DFT results

formula & symmetry & system & functional & remark & result \\
\hline
RuRe$_{3}$ & Imm2, #44 & -3.6% uniaxial strain along [001], other dimensions held & DFT-PBEsol & - & N(E) within ~0.2 eV of E$_{F}$ 0.716 states/eV per atom; Fermi velocity averaged over the Fermi surface 5.171 10⁵ m/s; strain energy per atom 42.01 meV/atom; axial stress under uniaxial loading (tensile positive) -27.30 GPa \\
FeHfBC & P4/nmm, #129 & +4.5% biaxial strain in the (001) plane, other dimensions held & DFT (LDA) & not the ground state & N(E) within ~0.2 eV of E$_{F}$ 0.425 states/eV per atom; spin polarization P close to the Fermi level -55.01 %; maximum spin magnetic moment on a single atom 1.319 μB \\
CuNi$_{2}$Ti$_{3}$ & P-3m1, #164 & - & BLYP & - & N(E) within ~0.2 eV of E$_{F}$ 1.365 states/eV per atom \\
Al$_{4}$AgCo$_{3}$ & P4/mmm, #123 & at 3 GPa & DFT-PBEsol & - & N(E) within ~0.2 eV of E$_{F}$ 0.483 states/eV per atom \\
Sc2FeTl4Sn2 & I4/mmm & - & DFT-PBEsol & - & N(E) within ~0.2 eV of E$_{F}$ 0.734 states/eV per atom; maximum spin magnetic moment on a single atom 1.380 μB \\
VHfSeTe$_{3}$ & Pm, #6 & on the lattice of HfNbSeTe3 & DFT-PBEsol & - & N(E) within ~0.2 eV of E$_{F}$ 0.516 states/eV per atom; spin polarization P close to the Fermi level 64.52 %; maximum spin magnetic moment on a single atom 1.897 μB \\
AlMn$_{2}$ & I4/mmm, #139 & +1% biaxial strain in the (110) plane & optPBE-vdW & - & N(E) within ~0.2 eV of E$_{F}$ 0.970 states/eV per atom; Fermi velocity averaged over the Fermi surface 2.033 10⁵ m/s; strain energy per atom 2.716 meV/atom; average in-plane stress (tensile positive) 3.824 GPa \\
In$_{2}$Co$_{2}$Pd$_{3}$ & C2/m, #12 & - & DFT (LDA) & - & N(E) within ~0.2 eV of E$_{F}$ 0.912 states/eV per atom; spin polarization P close to the Fermi level -51.07 %; maximum spin magnetic moment on a single atom 1.438 μB \\
Ba$_{3}$SiBr$_{2}$ & Immm, #71 & on the lattice of Ba3SiCl2 & WC & - & N(E) within ~0.2 eV of E$_{F}$ 0.396 states/eV per atom \\
TaGeSb & P4/nmm, #129 & - & DFT (LDA) & - & N(E) within ~0.2 eV of E$_{F}$ 0.315 states/eV per atom \\
Ag$_{3}$Cu$_{3}$La$_{2}$Sr & P-62m, #189 & - & DFT-HSE06 & - & N(E) within ~0.2 eV of E$_{F}$ 0.545 states/eV per atom \\
Ba2CdAuZn4 & Pm & - & rMS-RPBEl & - & N(E) within ~0.2 eV of E$_{F}$ 0.632 states/eV per atom \\
Al$_{2}$GaCo & Cmcm, #63 & - & TM & - & N(E) within ~0.2 eV of E$_{F}$ 0.387 states/eV per atom \\
SnCu$_{5}$ & Cmmm, #65 & at 16 GPa & DFT-r2SCAN & - & N(E) within ~0.2 eV of E$_{F}$ 0.259 states/eV per atom \\
Pt$_{2}$NdSiGe & I4mm, #107 & +2.4% shear strain between [001] and [100] & DFT-PBEsol & doubtful: the average over energy may be far from the value at the Fermi level itself, and can even change the other way & N(E) within ~0.2 eV of E$_{F}$ 1.572 states/eV per atom \\
1T-TiTe2 & P-3m1 & - & mBEEF & - & N(E) within ~0.2 eV of E$_{F}$ 0.421 states/eV per atom; Fermi velocity averaged over the Fermi surface 4.105 10⁵ m/s \\